rock-salt yttrium mononitride, +3% uniaxial strain along [001] by HISS => computed band gap 1.58 eV; vs experiment: unstrained YN (Fm-3m): band gap = 1.5 eV
Ge3S3SeTe2 (P31m, no. 157), on the lattice of Hf3S3SeTe2 by HSE06+D3(BJ) (remark: doubtful) => computed band gap 0.21 eV
AlGaN2 (P4/nmm, no. 129) by DD-RSH-CAM => computed band gap 4.00 eV
Cd3MgS2Se2 (Pm, no. 6) by HSE06 => computed band gap 2.10 eV
Ti2Se (P6_3/mmc, no. 194) by LAK => computed band gap 0.00 eV
AlB3N4 (Pm) by DD-PBE0 => computed band gap 4.41 eV
GaMg2AgO4 (I-42m, no. 121) by HSE06 => computed band gap 2.44 eV
Zn2Cd2S3Te (R3m, no. 160), -3% biaxial strain in the (0001) plane, other dimensions held by SG4 => computed band gap 0.00 eV